interfacial diffusion of Ga at the Ru(0001)/TiN(111) coincidence interface with Ti-terminated TiN, domain-matched at 16:13 surface unit cells, 13.9° twist, TiN carrying strains of 0.3% and 0.3%
functional: DFT-PBEsol
remark: the same calculation in r2SCAN missed its lab check; an idealized interface
migration energy of the Ga–vacancy pair on Ru sites along [2-1-10]: 2.26 eV
migration energy of the Ga–vacancy pair on Ru sites along [01-10]: 2.26 eV